Simulation summary

RPBE on r2SCAN+rVV10 geometries gives one Ru atom on free-standing monolayer 1H-MoS2 with two S vacancies, one in each face and as close as they can be (remark: not checked against measurements) a cross-layer diffusion barrier starting at the landing site of 2.87 eV. rev-vdW-DF2 on r2SCAN+rVV10 geometries gives Pt (single atom) / free-standing pristine 1L 1H-MoSe2 (remark: not checked against measurements; the top is a crossing of two electronic states; assumes that the spin changes freely) a cross-layer diffusion barrier starting at the landing site of 2.38 eV. rev-vdW-DF2 on r2SCAN+rVV10 geometries predicts that one Ag atom on free-standing monolayer 1H-WSe2 with a vacancy of one W and three of its Se neighbours (cut from the upper face) (remark: not checked against measurements; leaving the opening costs more) has an activation energy for passing through the sheet from above, starting from the landing site of 0.25 eV and an activation energy for passing through the sheet from below, starting from the landing site of 0.16 eV. HSE06+rVV10 on r2SCAN+rVV10 geometries gives one Ti atom on free-standing monolayer 1T-PtSe2 with one Se vacancy in the upper face (remark: not checked against measurements) an activation energy for passing through the sheet from above, starting from the landing site of 3.00 eV and an activation energy for passing through the sheet from below, starting from the landing site of 0.41 eV. r2SCAN+rVV10 gives Mo single atom + 2 V_S2 (adjacent columns) in free-standing 1H-WS2 monolayer (remark: not checked against measurements; leaving the opening costs more) a cross-layer diffusion barrier starting at the landing site of 2.12 eV and a through-sheet diffusion barrier from the deepest site of 2.20 eV. rev-vdW-DF2 gives W (single atom) / free-standing pristine 1L 1H-NbS2 (remark: not checked against measurements) a cross-layer diffusion barrier starting at the landing site of 2.35 eV. rev-vdW-DF2 on r2SCAN+rVV10 geometries predicts that single Pd atom on freestanding pristine monolayer TiS2 in the 1T phase (remark: not checked against measurements) has a cross-layer diffusion barrier starting at the landing site of 2.20 eV. r2SCAN+rVV10 gives one Sc atom on free-standing graphene with a six-atom hole (one ring) whose 6 rim atoms are replaced by N (remark: not checked against measurements; the atom falls into the opening, which then holds it; leaving the opening costs more) a cross-layer diffusion barrier starting at the landing site of 0.00 eV.